First-principles data

Crystal	System	Theory	Remark	Result
vacuum-separated ZrO2 (011) slab containing 8 cation planes and constructed from the non-centrosymmetric orthorhombic structure (space group Pca2_1)	38 Å² surface cell with 1 × (3 O removed, 2 N substituted in) on each side, polar along [001]	HSE06 on r2SCAN+rVV10 geometries	not checked against measurements; the k-mesh can miss a band edge	χ (bulk CBM, P⁺ surface) 1.53 eV; electron affinity E_vac − E_C (bulk E_C, surface with negative bound polarization charge) 2.16 eV
substrate-free Hf0.5Zr0.5O2 film 8 cation layers thick, cut parallel to the (110) plane of the monoclinic P21/c crystal	interleaved Hf and Zr planes, top and bottom surfaces each with 1 NH3 adsorbed per 38 Å² cell	r2SCAN+rVV10	not checked against measurements; sensitive to the arrangement of H; the k-mesh can miss a band edge	electron affinity χ referenced to the bulk CBM on the side with the higher vacuum level 0.62 eV; E_vac − E_CBM(bulk) at the face with the lower vacuum level 0.45 eV
vacuum-separated HfO2 (010) slab containing 6 cation planes and constructed from the non-centrosymmetric orthorhombic structure (space group Pca2_1)	polar along c, each face carrying 2 NH3 per 26 Å² surface cell	one-shot HSE06 on r2SCAN+rVV10 orbitals and geometries	not checked against measurements; the lowest empty level may be a vacuum state; sensitive to the arrangement of H; the k-mesh can miss a band edge	electron affinity E_vac − E_C (avg. of both sides) 0.56 eV
unsupported (110) slab of rutile TiO2 (space group P42/mnm) containing 6 cation layers	dopants in the second cation layer: 2 Ga for Ti and 1 O vacancy in a bare 2×1 cell of 38 Å²	one-shot HSE06 on r2SCAN+rVV10 orbitals and geometries	not checked against measurements; one-shot gaps come out too wide in this compound; the k-mesh can miss a band edge	electron affinity of the surface near the dopants 4.84 eV; EA (far face) 4.44 eV; computed E_g (counting any surface states) 3.90 eV
unsupported (100) slab of rutile SnO2 (space group P42/mnm) containing 6 cation layers	1 added O per 30 Å² on each face, bound as peroxide, 2×1 supercell	r2SCAN+rVV10	not checked against measurements; the k-mesh can miss a band edge	electron affinity E_vac − E_C (bulk E_C, avg. of both faces) 7.36 eV
unsupported (110) slab of rutile TiO2 (space group P42/mnm) containing 6 cation layers	2x1 cell, bare film, Hf-doped at 1 Ti sites, cell area 38 Å², dopants in the central layers	one-shot HSE06 on r2SCAN+rVV10 orbitals and geometries	not checked against measurements; one-shot gaps come out too wide in this compound; the k-mesh can miss a band edge	electron affinity referenced to the higher of the slab's two vacuum levels 4.55 eV; depth of the conduction band minimum below the lower of the two surface vacuum levels 4.33 eV; computed E_g (counting any surface states) 3.85 eV
a free-standing (010) film of 7 cation layers cut from β (C2/m) Ga2O3	indexed on a 12.2 × 3.0 × 5.8 Å cell, bare	r2SCAN+rVV10	not checked against measurements; the k-mesh can miss a band edge	electron affinity E_vac − E_C (bulk E_C, avg. of both faces) 5.53 eV
a free-standing (001) film of 10 cation layers cut from rutile (P42/mnm) TiO2	2×2 cell, with 3 × (O added as a peroxide) on each face per 84 Å² cell	r2SCAN+rVV10	not checked against measurements; the k-mesh can miss a band edge	electron affinity E_vac − E_C (bulk E_C, avg. of both faces) 4.85 eV
free-standing rock-salt (Fm-3m) ZnO(110) slab with 10 cation layers	(2×2) surface cell of 51 Å², 3 HF adsorbed per side	one-shot HSE06 on r2SCAN+rVV10 orbitals and geometries	not checked against measurements; sensitive to the arrangement of H; the k-mesh can miss a band edge	electron affinity E_vac − E_C (bulk E_C, avg. of both faces) 4.24 eV
4-cation-layer (0001) free-standing slab of La2O3 in the hexagonal P-3m1 phase	indexed on a 3.9 × 3.9 × 6.1 Å cell, 2×2 supercell, 1 O per face each replaced by 2 F, per 53 Å² cell	HSE06 on r2SCAN+rVV10 geometries	not checked against measurements; it may have no barrier to the lower form; only metastable; the k-mesh can miss a band edge	electron affinity χ referenced to the bulk CBM on the side with the higher vacuum level 0.99 eV; E_vac − E_CBM(bulk) at the face with the lower vacuum level 0.91 eV
a free-standing (100) film of 6 cation layers cut from rutile (P42/mnm) GeO2	2×2 cell, with 3 HF taken up on each face per 51 Å² cell	one-shot HSE06 on r2SCAN+rVV10 orbitals and geometries	not checked against measurements; sensitive to the arrangement of H; the k-mesh can miss a band edge	electron affinity χ referenced to the bulk CBM on the side with the higher vacuum level 5.67 eV; E_vac − E_CBM(bulk) at the face with the lower vacuum level 5.14 eV
a free-standing (101) film of 6 cation layers cut from anatase (I41/amd) TiO2	2×1 cell, bare, doped with 1 La for Ti and 1 F for O per 39 Å² cell, dopants in the middle layers	one-shot HSE06 on r2SCAN+rVV10 orbitals and geometries	not checked against measurements; one-shot gaps come out too wide in this compound; the k-mesh can miss a band edge	electron affinity referenced to the higher of the slab's two vacuum levels 4.11 eV; depth of the conduction band minimum below the lower of the two surface vacuum levels 4.06 eV; computed E_g (counting any surface states) 4.19 eV